First-principles data

Task: estimate the r2SCAN+rVV10 result for Mo (110) on top of Sr-terminated SrHfO₃ (101) (orthorhombic perovskite type) (remark: this method failed a lab check: a work of adhesion's change between two substrates).
Answer: interfacial work of separation 1.09 J m⁻², adhesion energy W_ad (capped at twice the metal's surface energy) 1.09 J m⁻² and contact angle θ 133 degrees

Q: What does r2SCAN+rVV10 give for a TaN (101̄1) [P6̄m2]/tetragonal BaSe₃ (100) junction, fit 3 (remark: this method failed a lab check: work of separation)?
A: The interfacial work of separation is 3.45 J m⁻².

Task: estimate the r2SCAN+rVV10 result for P63/mmc NbSe2(0001) on I4/mmm Ba2ZrS4(001) (remark: this method failed a lab check: work of separation).
Answer: interfacial work of separation 0.427 J m⁻²

Q: What does r2SCAN+rVV10 give for a monoclinic Zn₃Mo₂O₉ (001)/β-TeO₃ (112̄0) junction?
A: The interfacial work of separation is 1.51 J m⁻², the closest atomic contact across the interface is 1.89 Å and the interfacial dipole energy is -0.784 eV.

Q: What does r2SCAN+rVV10 give for a cubic BAs (111)A/hexagonal WSe₂ (0001) junction, fit 2?
A: The interfacial work of separation is 0.710 J m⁻², the closest atomic contact across the interface is 2.12 Å and the interfacial dipole energy is -0.0842 eV.

Task: estimate the r2SCAN+rVV10 result for a MAX-phase Ti₂GaN (0001)/pyrochlore La₂Zr₂O₇ (110) junction (remark: this method failed a lab check: work of separation).
Answer: interfacial work of separation 1.51 J m⁻²

Task: estimate the r2SCAN+rVV10 result for Cmcm ScSi(001) on Pnma TiSi(210).
Answer: interfacial work of separation 2.15 J m⁻², closest atomic contact across the interface 2.29 Å and ΔΦ (ScSi relative to TiSi) -0.815 eV

Q: What does r2SCAN+rVV10 give for a rhombohedral RbLaS₂ (101̄4)/β-BeO₂H₂ (011) junction?
A: The interfacial work of separation is 0.613 J m⁻², the closest atomic contact across the interface is 2.19 Å and the interfacial dipole energy is -0.133 eV.

Q: What does r2SCAN+rVV10 give for Pnma SrZrO3(001) on Fm-3m Mg2Sn(110)?
A: The interfacial work of separation is 1.49 J m⁻², the closest atomic contact across the interface is 1.96 Å and the interfacial dipole energy is -1.38 eV.

Q: What does r2SCAN+rVV10 give for a fcc Au (111)/hexagonal Pt₂B (0001) junction, fit 2?
A: The interfacial work of separation is 3.10 J m⁻², the closest atomic contact across the interface is 2.65 Å and the ΔΦ (Au relative to Pt₂B) is -0.182 eV.

Q: What does r2SCAN+rVV10 give for a delafossite PtCoO₂ (0001)/cubic Rb₃AuO (110) junction (remark: this method failed a lab check: work of separation)?
A: The interfacial work of separation is 1.45 J m⁻².

Task: estimate the r2SCAN+rVV10 result for a cubic YP (100)/tetragonal TiAl (110) junction.
Answer: interfacial work of separation 2.16 J m⁻², closest atomic contact across the interface 2.50 Å and ΔΦ (YP relative to TiAl) -0.133 eV

Q: What does r2SCAN+rVV10 give for R3m BaTiO3(11-20) on Fd-3m CoCr2O4(110)?
A: The interfacial work of separation is 2.72 J m⁻², the closest atomic contact across the interface is 1.90 Å and the interfacial dipole energy is -1.04 eV.

Q: What does r2SCAN+rVV10 give for a tetragonal Sr₂TiO₄ (001)/tetragonal BaTiO₃ (100) junction?
A: The interfacial work of separation is 3.09 J m⁻², the closest atomic contact across the interface is 1.92 Å and the interfacial dipole energy is -2.82 eV.

Task: estimate the r2SCAN+rVV10 result for an orthorhombic NiGe (001)/rhombohedral Bi₃Se₄ (0001) junction.
Answer: interfacial work of separation 1.25 J m⁻², closest atomic contact across the interface 2.35 Å and ΔΦ (NiGe relative to Bi₃Se₄) -0.358 eV

Q: What does r2SCAN+rVV10 give for I4/mcm Nb5Si3(100) on Fm-3m Cu(100), fit 2?
A: The interfacial work of separation is 3.67 J m⁻², the closest atomic contact across the interface is 2.31 Å and the ΔΦ (Nb₅Si₃ relative to Cu) is -0.0850 eV.

Task: estimate the r2SCAN+rVV10 result for a pyrochlore Lu₂Sn₂O₇ (110)/cubic GaAs (110) junction.
Answer: interfacial work of separation 0.745 J m⁻², closest atomic contact across the interface 1.84 Å and interfacial dipole energy -0.509 eV

Task: estimate the r2SCAN+rVV10 result for a cubic SnTe (110)/tetragonal CuGaS₂ (110) junction, fit 2.
Answer: interfacial work of separation 0.362 J m⁻², closest atomic contact across the interface 2.64 Å and interfacial dipole energy -0.752 eV

Task: estimate the r2SCAN+rVV10 result for Fm-3m LiF(100) on Cmce Ba2PdF6(100).
Answer: interfacial work of separation 0.402 J m⁻², closest atomic contact across the interface 1.87 Å and interfacial dipole energy 0.0759 eV

Task: estimate the r2SCAN+rVV10 result for an orthorhombic BaAg₂ (011)/cubic ZnSe (110) junction (remark: this method failed a lab check: work of separation).
Answer: interfacial work of separation 0.886 J m⁻²

Q: What does r2SCAN+rVV10 give for an orthorhombic CoGe₂ (201)/orthorhombic NiSi (001) junction?
A: The interfacial work of separation is 2.48 J m⁻², the closest atomic contact across the interface is 2.32 Å and the ΔΦ (CoGe₂ relative to NiSi) is 0.249 eV.

Q: What does r2SCAN+rVV10 give for a hexagonal Hf (0001)/cubic CoSi₂ (111) junction?
A: The interfacial work of separation is 4.06 J m⁻², the closest atomic contact across the interface is 2.54 Å and the ΔΦ (Hf relative to CoSi₂) is -0.697 eV.

Q: What does r2SCAN+rVV10 give for an orthorhombic PdSi (011)/orthorhombic SrGa₂Te₄ (010) junction (remark: this method failed a lab check: work of separation)?
A: The interfacial work of separation is 0.720 J m⁻².

Q: What does r2SCAN+rVV10 give for a CsCl-type NdCd (100)/orthorhombic Rh₂O₃ (100) junction (remark: this method failed a lab check: work of separation)?
A: The interfacial work of separation is 5.09 J m⁻².